| compound | space group | system | method | remark | Arrhenius formation energy at 300 °C at exact stoichiometry [eV] | effective formation energy at 300 °C with 0.2 at.% excess Ni [eV] | effective formation energy at 300 °C with 0.2 at.% excess Si [eV] |
|---|---|---|---|---|---|---|---|
| NiSi | Pnma | vacant Ni site (Va_Ni) | RPBE + dilute-defect thermodynamics | the same calculation in r2SCAN missed its lab check on diffusion in compounds | 1.22 | 2.01 | 0.12 |